{"formula": "PbIr2O6", "sg": "P-31m", "xc": "r²SCAN", "V/N [Å³ per atom]": 13.5}
{"formula": "Y4In4O11", "sg": "P1", "xc": "r2SCAN+rVV10", "V/N [Å³ per atom]": 13.3}
{"formula": "Sc3Sb2Se", "sg": "Immm", "xc": "r2SCAN+rVV10", "V/N [Å³ per atom]": 23.5}
{"formula": "MgMn2(PO4)2F2", "sg": "P-1", "xc": "r2SCAN+U", "V/N [Å³ per atom]": 11.7}